Computed values

subsurface F interstitial at the Si-terminated C54 TiSi₂(111) surface, axes a < b < c, the most weakly bound atom of an adsorbed layer of 4.4 F atoms/nm² (3 per cell), with the others left on the surface, most stable site 2.15 to 4.3 Å deep
functional: rev-vdW-DF2
remark: this method missed its lab check on pure metals; the clean surface is partly reconstructed; reference state: metastable, as a structure with another adatom moved lies lower
energy relative to F on the surface: 2.80 eV

subsurface F interstitial in NiAl(110) (Al/Ni termination), 1.4 F atoms/nm², most stable site up to 2.15 Å deep
functional: BEEF-vdW on rescaled rev-vdW-DF2 geometries
remark: the same calculation in rev-vdW-DF2 missed its lab check on pure metals; reference state: has an imaginary mode, so a lower structure may lie near
energy relative to F on the surface: 3.40 eV

subsurface fluorine occupying an interstitial position in Ir(111), the most weakly bound atom of an adsorbed layer of 5.2 F atoms/nm² (3 per cell), with the others left on the surface, most stable site 2.15 to 4.3 Å deep
functional: rev-vdW-DF2
remark: this method missed its lab check on pure metals; metastable, as a structure with a displaced host atom lies over 1 eV lower; reference state: metastable, as a structure with another adatom moved lies lower
energy relative to F on the surface: 6.51 eV

subsurface F interstitial in Al₃Sc(111) (Al/Sc termination), the most weakly bound atom of an adsorbed layer of 10.3 F atoms/nm² (9 per cell), with the others left on the surface, most stable site 2.15 to 4.3 Å deep
functional: RPBE on rescaled rev-vdW-DF2 geometries
remark: the same calculation in rev-vdW-DF2 missed its lab check on pure metals; reference state: metastable, as a structure with a displaced host atom lies lower
energy relative to F on the surface: 2.16 eV

subsurface interstitial F under the Si-terminated CoSi2(111) surface, the most weakly bound atom of an adsorbed layer of 4.0 F atoms/nm² (2 per cell), with the others left on the surface, most stable site 2.58 to 5.16 Å deep
functional: BEEF-vdW on rescaled rev-vdW-DF2 geometries
remark: the same calculation in rev-vdW-DF2 missed its lab check on pure metals; the thin clean slab is slightly more stable with its upper planes slid; a whole plane shifted sideways, so it may depend on the slab's size
energy relative to F on the surface: 3.95 eV

subsurface fluorine occupying an interstitial position in W(110), the most weakly bound atom of an adsorbed layer of 5.3 F atoms/nm² (3 per cell), with the others left on the surface, most stable site up to 2.15 Å deep
functional: BEEF-vdW on rescaled rev-vdW-DF2 geometries
remark: the same calculation in rev-vdW-DF2 missed its lab check on pure metals
energy relative to F on the surface: 5.24 eV